DFT results

otherwise H-passivated 4H-SiC(000-1), reaction BH3(g) → BH2* + H* (dissociative adsorption) at two neighbouring top atoms (bare C and bare C), in-plane supercell area 0.98 nm² / r2SCAN+rVV10 / change in zero-point energy on adsorption, before reaction: 0.07 eV / zero-point correction to ΔE_rxn, from the separated reactants to the product: 0.18 eV
amorphous SiO2 between W(110) electrodes with 1.8 more O per nm², O atom (bonded to 2 Si at 1.60 to 1.61 Å with an angle of 146°; 5.0 Å into the amorphous SiO2 from the electrode's outer plane) in a stack / r2SCAN ΔSCF (remark: atoms' shifts narrowly missed their lab check; one small model of the interface; the stack has a lower, rebuilt form; the oxide's binding energies are probably too high) / binding energy of the oxygen 1s core level from the Fermi energy, calibrated using one experimental line: 532.91 eV
lone Ru adatom on a suspended 1H-MoS2 sheet, one layer thick, strained 2% in biaxial tension, with two nearest S vacancies on opposite surfaces / HSE06+rVV10 on r2SCAN+rVV10 geometries (remark: not checked against measurements; assumes that the spin changes freely; leaving the opening costs more) / trans-sheet penetration energy barrier measured from the as-landed position: 1.38 eV
ion-pair production in the gas phase (e + TiCl4(NH3) → NH3⁺ + TiCl4⁻ + e) / ωB97M-V//ωB97X-D3(BJ) (remark: not checked against measurements) / 0 K thermochemical limit for the reaction: 7.67 eV
the gas-phase dissociation NFBr2⁺ → NFBr + Br⁺ / ωB97M-V//ωB97X-D3(BJ) (remark: not checked against measurements) / dissociation energy D_0: 3.05 eV
neutral Mg atom interacting with a neutral Ti atom in vacuum, unrestricted formalism, lowest electronic state obtained / scalar-relativistic r2SCAN / ⟨S**2⟩ at r = 1.6 Å: 6.19 / ⟨S**2⟩ at r = 1.8 Å: 6.23 / ⟨S**2⟩ at r = 2 Å: 6.03 / ⟨S**2⟩ at r = 2.2 Å: 6.01 / ⟨S**2⟩ at r = 2.4 Å: 6.01 / ⟨S**2⟩ at r = 2.6 Å: 6.02
thermal atomic layer deposition of NiSi on the Ni/Si-terminated NiSi(111) surface using Ni(iPr-DAD)2 followed by SiH3CH3, doses: 10 Pa for 2 s then 100 Pa for 10 s, with 5 s purges, iPr-dad: 1,4-diisopropyl-1,4-diazabutadiene / a mean-field microkinetic model on optB88-vdW//rev-vdW-DF2 (worse than guessing on published processes) (remark: this model missed its lab check; growth from the precursor alone may be false; the model has no sink for the precursor's carbon, so any that stays limits growth; no growth of NiSi, with solid Si3N4 favoured; that may be false, as this functional puts deposition too far uphill) / net Ni atom uptake per ALD cycle at 100 °C: 0.00 atoms/nm² / net Si atom uptake per ALD cycle at 100 °C: 0.00 atoms/nm²
bare TiN(100), C atom (bonded to 3 H and C; 4.3 Å above the adsorbate-free surface's top heavy atom) of intact adsorbed tBuCOOH, coverage 0.86 per nm² / RPBE ΔSCF on r2SCAN+rVV10 geometries (remark: not checked against measurements; at best metastable, as a reacted form is lower; the hole is probably overscreened in this small cell; a charge-transfer final state, so the main line may lie higher) / core-level C 1s binding-energy shift (relative to C bonded to 3 H and C in gaseous tBuCOOH, after adding the adsorbate-free surface's work function): -2.05 eV
aniline adsorbed on fluorinated β-Ga2O3(010), with 2.9 terminal F and 8.7 bridging F per nm², coverage 0.73 per nm², intact / r2SCAN+rVV10 (remark: not checked against measurements; the surface is metastable, as it has a lower form; a bond of the surface opens) / adsorbate binding energy Eb (more negative = stronger binding): -2.27 eV
orthorhombic Lu5Ni2In4 in Pbam, geometry optimized at the r²SCAN level, axis convention c < a < b / LAK + Boltzmann transport with a constant mean free path (remark: not checked against measurements) / [ρ(B) − ρ(0)]/ρ(0) (orbital, B ⊥ J, mean of three axes, Bλ = 100 T nm): 3.0 % / [ρ(B) − ρ(0)]/ρ(0) (orbital, B ⊥ J, mean of three axes, Bλ = 1000 T nm): 58 % / orbital contribution to the longitudinal magnetoresistance at Bλ = 100 T nm, averaged over x, y and z: 1.2 % / orbital contribution to the longitudinal magnetoresistance at Bλ = 1000 T nm, averaged over x, y and z: 15 %
homogeneous gas reaction in which Rh(CH2CHCH2)(CO) oxidatively adds CH3CH2I to afford Rh(CH2CHCH2)(C2H5)I(CO) / PBE0-D3(BJ)//ωB97X-D3(BJ) (remark: the same calculation in ωB97M-V missed its lab check on transition metals' reaction enthalpies) / H(products) − H(reactants) at 298 K: -137.7 kJ mol⁻¹
non-crystalline In–Ga–Zn oxide with [In]:[Ga]:[Zn] = 2:1:2, Zn atom (with a share of the trapped electrons; neighbours O at 1.94, 2.01 and 2.03 Å; nearest metal In at 2.53 Å; 4.33 Å from the defect) at interstitial H (charge -1; as a hydroxyl; nearest metals Zn at 2.6 Å, In at 2.7 Å, In at 2.7 Å, Zn at 2.9 Å and In at 2.9 Å) / r2SCAN ΔSCF (remark: not checked against measurements; a learned potential made the glass; it may ionize in a larger cell; metals trap two of the electrons, and in HSE06 such forms are almost never as stable as charge +1; without the cell's charged background, about 0.2 eV higher per unit of positive charge) / core-electron binding energy shift ΔCEBE of Zn 2p from the Zn mean in the defect-free film: -0.57 eV
free-standing (011) slab of polar orthorhombic (Pca21) HfO2 with 8 cation layers, spontaneous polarization along c, positive termination takes up 1 NH2⁻ and negative termination 1 H⁺, both per 37 Å² / r2SCAN+rVV10 (remark: not checked against measurements; rough, as the bare film leaves this phase) / adsorption energy ΔE_ads of NH3 on the bare slab, normalized per pair of surface charges added (negative if stabilizing): -0.864 eV
Si(111) with one F bonded to every outermost Si atom, etch step ClF(g) → Cl (on the site's own Si) + F (on the site's own Si), with the surface's Si-Si (the named bond) and Si-F parted (the first reaction of ClF near the Si-Si back bond of (*Si)3SiF), 1.15 nm² slab cell / r2SCAN+rVV10 (remark: not checked against measurements) / pre-reaction adsorption energy, negative for a bound state: -0.18 eV / ΔE from the separated reactants to the product: -4.01 eV
Si4O5N2 in the amorphous state, reaction Si-N + HF → Si-F + H-N of one molecule with one Si-N bond, at one 1.84 Å bond picked for a low product, with the attacked Si bonded to 3 O and 1 N, and the leaving N to 3 Si at angles of 110° and 142° to the bond, at the transition state / r2SCAN+rVV10 (remark: a learned potential made the glass) / Si···N separation of the attacked centre and the leaving atom: 2.04 Å / Si(attacked)–F(molecule) distance: 2.21 Å / d(F_molecule–H_transferred): 1.03 Å / r(leaving N···transferred H): 1.46 Å
hydroxylated (0001) surface of wurtzite ZnO with 5.6 bridging OH groups per nm², C atom (in CH3O3S; bonded to 3 H and S) of the adsorbed product of the step OH* + MeSO3H → O3SMe* + H2O, adsorption density 0.92 nm⁻² / HSE06 ΔSCF on r2SCAN+rVV10 geometries (remark: not checked against measurements; the slab has an unscreened polarization field; the product may have lower forms) / C 1s BE shift relative to C coordinated to 3 H and one S in methanesulfonic acid (MSA) vapor: -2.07 eV
decomposition of surface-bound CCO to surface-bound C2 and oxygen adatom on W(110) / optB88-vdW//rev-vdW-DF2 (remark: not checked against measurements) / ΔE of reaction with adsorbates at infinite separation: -2.31 eV
normal-density SiO2 continuous random network generated by bond switching, one CO2 molecule, at the transition state in the bottleneck of one simulation cell, within a ring of 8 Si and 8 O, centered 2.11 Å from the nearest atom of the unperturbed glass, shortest contact C···O 2.44 Å / r2SCAN+rVV10 (remark: the glass is a bond-switching model) / harmonic vibrational frequency of the guest's 7th highest mode with the glass atoms frozen: 100 cm⁻¹ / harmonic vibrational frequency of the guest's 8th highest mode with the glass atoms frozen: 90 cm⁻¹
clean Cu(111) surface, reaction PhCOOH → C7H5O2* + H* (by O-H scission; PhCOOH = benzoic acid), in-plane cell area 0.88 nm² / optB88-vdW//r2SCAN+rVV10 (remark: not checked against measurements) / E(adsorbed products) − E(separated reactants), with the surface annealed: -0.88 eV
gaseous W(HCOO)Cl4 / ωB97M-V//ωB97X-D3(BJ) / lowest-energy spin multiplicity: 2
InGaZnO4 in the amorphous state, O atom (neighbours Ga at 1.93 Å (which has 4 O), Zn at 1.98 Å (5 O), Zn at 2.14 Å (4 O), In at 2.15 Å (6 O)), pristine structure from quench run 3, 1 eV line broadening, absolute energy scale set by the measured peak of ZnO / r2SCAN with a full core hole (remark: such values missed their lab check; a learned potential made the glass) / O K-edge absorption onset at a cross section of 0.25 Mb: 532.49 eV / absorption-weighted mean photon energy ⟨E⟩ at the O K edge from 528 to 548 eV: 538.37 eV / energy of the 1st of 3 peaks in the oxygen K-edge X-ray absorption spectrum: 534.5 eV / hν at the 2nd of 3 O K-edge absorption maxima: 539.4 eV / hν at O K-edge XAS peak 3 of 3: 545.0 eV
an extra Li atom in amorphous Al3O3N, charge +1, mean over cells' lowest sites / r2SCAN (remark: a learned potential made the glass) / QB(Li): 0.90 e / net spin moment: 0 μB
BHOC(CF3)(CHC(CF3)(O)) adsorbate on Rh(111) / rev-vdW-DF2 / nearest-neighbour B_ads–Rh_surf distance: 2.10 Å / nearest-neighbour H_ads–Rh_surf distance: 1.69 Å / nearest-neighbour C_ads–Rh_surf distance: 2.08 Å / nearest-neighbour O_ads–Rh_surf distance: 2.19 Å / B–H bond distance in the adsorbate: 1.44 Å / B–O bond distance in the adsorbate: 1.39 Å
decomposition of adsorbed Mo(CH3)Cl3 to adsorbed MoCl3 and adsorbed CH3 on the Mo(111) surface / harmonic transition-state theory on rev-vdW-DF2 (remark: this method missed its lab check on barriers; only an estimate, as no saddle converged; further bonds break past the saddle) / lg(k_fwd/s⁻¹) at 200 °C: 12.9 / lg(k_fwd/s⁻¹) at 300 °C: 12.9 / lg(k_fwd/s⁻¹) at 400 °C: 12.9 / lg(k_rev/s⁻¹) at 300 °C, site-normalised, unit coverages: 7.5
non-crystalline Ta2O5 with 4.7 surface OH groups per square nanometer, reaction C5H13O2Si* + H* → C3H8 + C2H6O2Si* at a full inhibitor layer of trimethoxy(propyl)silane (bound by Si(nPr)(OMe)3 + H* → SiC5H13O2* + CH4O; 1.6 per nm²), in-plane cell area 1.27 nm² / rev-vdW-DF2//r2SCAN+rVV10 (remark: r2SCAN+rVV10 missed its lab check on layers' densities and losses; one patch of a glass that a learned potential made; the gaseous product is hardly bound there; the slab has a lower form) / reaction energy before product desorption: 1.25 eV
clean Si-Co-Si trilayer-terminated CoSi2(111) with adsorbed C2H2, undissociated, 0.91 molecules/nm² / r2SCAN+rVV10 / shortest interfacial C-Co bond, adsorbate C to substrate Co: 2.08 Å / shortest interfacial C-Si bond, adsorbate C to substrate Si: 1.87 Å / largest change in C-C bond length on adsorption: 0.201 Å / largest change in carbon-hydrogen bond length on adsorption: 0.031 Å
gas-phase dissociation MgH(OiPr) → MgH + OiPr / CCSD(T)//ωB97X-D3(BJ) (remark: not checked against measurements) / bond cleavage energy at 0 K: 4.36 eV
interstitial H in non-crystalline In2O3, averaged over sites, EF = CBM, ½H2 reference / HISS (remark: a learned potential made the glass; not checked against measurements; some of its traps are shallow in r2SCAN, and may ionise in a larger cell) / ΔEf (charge -1): 0.58 eV
orthorhombic ZrO2 in Pca21, lithium replacing zirconium / r2SCAN / lithium Bader net charge at a total defect charge of +1: 0.91 e / lithium Bader net charge at a total defect charge of 0: 0.91 e / lithium Bader net charge at a total defect charge of -1: 0.91 e / lithium Bader net charge at a total defect charge of -3: 0.92 e
Sn_Ga+F near the a-SiO2/a-InGaZnO4 interface (model 2), 6.3 Å into the a-InGaZnO4 from interface 1 / r2SCAN (remark: one site in one model; includes a wider rearrangement of the stack; not checked against measurements) / reaction energy for defect passivation using F2 molecules as source or sink of atoms, Fermi level at the middle of the amorphous InGaZnO4 band gap (exothermic negative): -2.43 eV / energy change on passivation from HF, evolving 1/2 H2, with the Fermi level at midgap of amorphous InGaZnO4 (exothermic < 0): 0.39 eV
polar orthorhombic (Pca21) Hf0.5Zr0.5O2 with Sr on 3.12% of the cation sites and compensating vacancies on 1.56% of the O sites, (001) film, +3% biaxial strain, one Zr16Hf15SrO63 SQS / r2SCAN+rVV10 / density: 7.702 g/cm^3 / effective polar phonon wavenumber: 265 cm⁻¹
aqueous cleavage of the Si-O bond of Si(CH3)3-OSi(OH)3 (a cluster model of a silylated oxide or low-k film) by two HF, 1 M pre-complexed etchant, +3 explicit H2O, direct reaction, no adduct formed / ωB97M-V/SMD//B3LYP-D4 (remark: this method missed its lab check; the change with temperature is unreliable) / Gibbs free energy of activation ΔG‡ at 80 °C for the greatest climb from the reactants or any previously reached minimum: 102.2 kJ mol⁻¹ / per-bond log10 TST rate (rate in s⁻¹) for 1 M preassociated etchant at T = 80 °C: -2.2